Simulation summary

Compound, Symmetry, System, Theory, Remark, Result
"Zn-O bond cleavage in Zn(OH)(H₂O)₂-OSn(OH)₃ (a cluster model for In, Ga, Zn or Sn oxides such as IGZO or ITO) by HF₂⁻ in aqueous solution", -, "3 added explicit waters, c(etchant) = 1 mol/L, via initial addition of the new group to the metal", ωB97M-V/C-PCM//B3LYP-D4, "this method missed its lab check; the metal has fewer neighbors than in many solids, so may react far more easily than its film; the metal may hold too few waters; ωB97M-V's barriers on metals are below measured ones; forms with a further bridge, which can be much lower, were left out", Gibbs free energy of activation ΔG‡ at 25 °C for the greatest climb from the reactants or any previously reached minimum 38.3 kJ mol⁻¹; log10 of the reaction rate per bond in 1/s from the Eyring equation at 25 °C with 1 M etchant 6.1
low-density amorphous InGaZnO₄ (5.24 g/cm³), -, "Ga atom (bonded to 4 O at 1.81 to 1.87 Å), non-defective cell, melt-quench realization 8", r²SCAN, such values missed their lab check; a learned potential made the glass, ⁷¹Ga quadrupolar coupling constant C_Q 16.5 MHz; electric field gradient asymmetry parameter 0.25
gas-phase ion-pair formation e⁻ + LaEtCl2 → LaEtCl⁺ + Cl⁻ + e⁻, -, -, r²SCAN-D4//ωB97X-D3(BJ), not checked against measurements, thermochemical threshold at 0 K 7.02 eV
nickel monoaluminide, Pm3̄m, "isolated 0.72 nm thick (100) slab, 5 atomic layers thick, Al-terminated top and bottom, top side covered with 6.1 ordered N adatoms per nm², current in the [011] direction at 300 K", RPBE on rescaled r²SCAN geometries, not checked against measurements, width-normalized ballistic conductance 8.11 G₀/nm; ballistic conductance per unit cross-sectional area 0.862 ×10¹⁵ S/m²; bulk-normalized ballistic conductance per area 0.865; (σ/τ)/(σ/τ)_bulk at equal constant τ 0.683
SiO₂/Si(001) stack (structure 3), -, "Si atom (bonded to 1 H at 1.47 Å, 2 O at 1.62 to 1.76 Å and 1 Si at 2.31 Å; bonded to the added H; 0.2 Å into the Si from the interface) at interstitial H (charge +1; 0.5 Å into the amorphous SiO2 from the interface) in a stack", HSE06 ΔSCF, atoms' shifts narrowly missed their lab check; one small model of the interface; includes a wider rearrangement of the stack; the frozen core made Si's shifts 12% too large in test molecules, ΔBE(Si 2p) vs. the interior mean of defect-free Si 2.83 eV
non-crystalline In–Ga–Zn oxide with [In]:[Ga]:[Zn] = 4:1:1, -, "Ga atom (bonded to 5 O at 1.88 to 2.07 Å), non-defective cell, melt-quench realization 1", LAK on r²SCAN geometries, "such values missed their lab check; a learned potential made the glass; the sign means little, as η is near 1", ⁷¹Ga quadrupolar coupling constant C_Q 8.6 MHz
bare amorphous HfO2, -, "top Hf atom (originally bonded to 5 O) carrying 1 CH3COO (the surface has 1 H on its O atoms), 1.19 nm² cell", r²SCAN+rVV10, one patch of a glass that a learned potential made, "q_Bader(Hf) 2.74 e; Q_Bader(ligands, total) -0.75 e; Δz of the Hf atom (positive outward) 0.15 angstrom; shortest hafnium–surface bond length 2.00 angstrom; remaining back-bond count of the Hf atom to the surface 5"
w-AlN:B with B at 16.7% of cation sites, -, "(0001) film, -2% biaxial strain, one Al₄₀B₈N₄₈ SQS", HSE06 on r²SCAN+rVV10 geometries, this method missed its lab check, theoretical band gap (counting any defect levels) 5.97 eV
"cubic SiC (3C, F-43m) with 3.12% of the silicon atoms replaced by gallium (1.5×10²¹ cm⁻³)", -, "periodic dopants in the neutral charge state, lattice vectors of the r2SCAN-relaxed undoped host, spin-orbit effects omitted", LAK on r²SCAN geometries, not checked against measurements, "rms hole–impurity matrix element times supercell volume at momentum transfer 0.72 Å⁻¹, 0.16 eV from the band edge 45 eV Å³"
bare (111)-oriented iridium surface, -, "surface Ir atom (bonded to H and 9 Ir, and to C of the adsorbate; 0.2 Å above the adsorbate-free surface's top heavy atom) beside the adsorbed product of the step Me* → CH2* + H* (earlier: Me is adsorbed alone), adsorbed at an areal density of 0.98/nm²", r²SCAN on r²SCAN+rVV10 geometries, the product may have lower forms, Ir Bader charge (ground state) 0.08 e; Bader charge of Ir with the core hole (hole charge included) -0.09 e
gaseous SnMe3Et, -, name: ethyltrimethyltin, ωB97M-V//ωB97X-D3(BJ), -, cation relaxation energy (E_relaxed − E_neutral geometry) -1.01 eV
Ge(001)-(2×1) with all other surface sites capped by Cl, -, "reaction Si3H8(g) → Si2H5* + SiH3* (dissociative adsorption) at the two atoms of one dimer (bare Ge and bare Ge), A = 2.56 nm² per surface cell", HSE06-D3(BJ)//r²SCAN+rVV10 with a ωB97M-V cluster correction, not checked against measurements, "pre-reaction adsorption energy, negative when bound -0.99 eV"
sinoite (disilicon dinitride oxide), -, "Mg atom occupying a Si lattice site (Mg_Si), chemical potentials referenced to the elemental phases", HSE06, not checked against measurements, formation energy for E_F in the middle of the band gap 2.65 eV; ground-state defect charge for E_F − E_V = E_g/2 -2 e; ΔE_f(q = +2) with the Fermi energy at the VBM 5.09 eV; ΔE_f(q = 0) with the Fermi energy at the VBM 6.23 eV; ΔE_f(q = -1) with the Fermi energy at the VBM 7.41 eV; ΔE_f(q = -2) with the Fermi energy at the VBM 9.25 eV
polar o-HfO₂ with 12.5% of the cations replaced by Sc and 3.12% of the O sites left vacant as compensation, -, "(001) film, -2% biaxial strain, one Hf₂₈Sc₄O₆₂ SQS", LDA, not checked against measurements, theoretical band gap (counting any defect levels) 3.74 eV
reaction Rh(MeCp)(chd)(g) + 33/2 H2(g) → Rh(s) + 12 CH4(g), -, "chd: 1,3-cyclohexadiene", RPBE//rev-vdW-DF2, "this method missed its lab check, putting depositions too far uphill", "reaction energy (electronic) -14.59 eV; thermodynamic driving force as ΔG of reaction at 200 °C, each gas at 1 bar -9.76 eV; thermodynamic driving force as ΔG of reaction at 300 °C, each gas at 1 bar -9.26 eV; thermodynamic driving force as ΔG of reaction at 400 °C, each gas at 1 bar -8.71 eV"
five-coordinate site of GaF₃(011̄2), -, "reaction Ga* + 3 F* + 2 Ga(NMe2)3(g) → Ga vacancy + 3 GaF(NMe2)2(g) at a top Ga atom (originally bonded to 5 F), surface area of 2.01 nm² per cell", RPBE//r²SCAN+rVV10, r2SCAN+rVV10 missed its lab check on which materials etch, overall ΔE per removed atom 1.44 eV
gas-phase reaction CH3CHCHCCH → CH2CHCHCCH + H, -, -, r²SCAN+rVV10//PBE0-D3(BJ), -, "heat of reaction, ΔH, at 298 K 320.0 kJ mol⁻¹"
the reaction COOH* → CO2* + H* on Ru/Si-terminated CsCl-type RuSi(110), -, -, harmonic transition-state theory on rev-vdW-DF2, this method missed its lab check on barriers, "log10 of the forward rate coefficient in s⁻¹ at 200 °C 3.7; log10 of the forward rate coefficient in s⁻¹ at 300 °C 5.3; log10 of the forward rate coefficient in s⁻¹ at 400 °C 6.5; log10 of the reverse rate constant in s⁻¹ at 300 °C, per site at unit coverages 2.3"
RhCl(CO)₂* + AlH₃* → AlH₃Cl* + Rh(CO)₂* on RhAl(110) (Al/Rh termination), -, -, RPBE//rev-vdW-DF2, this method puts whole depositions too far uphill, reaction energy with each species adsorbed separately -1.08 eV
reaction Ru(EtCp)(dmpd)* → Ru(dmpd)* + (EtCp)* on Ru(0001) precovered with 0.6 dmpd per nm², -, "1.59 nm² cell, dmpd: 2,4-dimethylpentadienyl", harmonic transition-state theory on optB88-vdW//rev-vdW-DF2, "the same calculation in rev-vdW-DF2 missed its lab check on clean surfaces' barriers; DFT didn't follow the whole path; the saddle is mainly another motion than the bond's breaking; may be too fast, as any rise to the separated fragments isn't counted", log10 of the forward rate coefficient in s⁻¹ at 200 °C 0.8; log10 of the forward rate coefficient in s⁻¹ at 300 °C 2.8; log10 of the forward rate coefficient in s⁻¹ at 400 °C 4.3
the reaction Mo(N(CH3)2)(NH3)* → Mo(N(CH3)2)* + NH3* on Mo/N-terminated β-Mo2N(001), -, -, r²SCAN+rVV10//rev-vdW-DF2, the same calculation in rev-vdW-DF2 missed its lab check, barrier height from the adsorbed reactant to the transition state 0.70 eV
beta-trisilicon tetranitride, P6₃/m, "Al–vacancy defect pair (Al_Si–Va_N), minimum-energy configuration at every charge state", r²SCAN, not checked against measurements, "defect relaxation volume for q = 0 -0.1 Å3; slope of the defect formation energy versus biaxial strain in the (001) plane (tensile positive) for charge state 0 50 meV/%; strain sensitivity of the defect formation energy under [100] uniaxial tensile stress, signed minimum over orientations (q = 0) -10 meV/%; strain derivative of the defect formation energy for uniaxial stress along [100] (tensile strain positive), charge state 0, maximum over defect orientations 35 meV/%"
"Yb:ZrO₂ in the antipolar Pbca phase, 18.8 cation% Yb, with compensating V_O on 4.69% of O sites", -, "0 GPa, Zr₂₆Yb₆O₆₁ quasirandom supercell, single configuration", r²SCAN+rVV10, a more distorted form of the stress-free antipolar phase is lower, effective coordination number (ECN) of Yb 6.4; average bond length l_av of Yb 2.248 angstrom; effective coordination number (ECN) of Zr 6.6; average bond length l_av of Zr 2.142 angstrom; effective coordination number (ECN) of O 3.4; average bond length l_av of O 2.158 angstrom
gas-phase reaction AlH2(dmap) → AlH2(CH3NCH2CH(CH3)O) + CH3, -, dmap: 1-dimethylamino-2-propoxide, RPBE//PBE0-D3(BJ), not checked against measurements, "heat of reaction, ΔH, at 298 K 251.1 kJ mol⁻¹"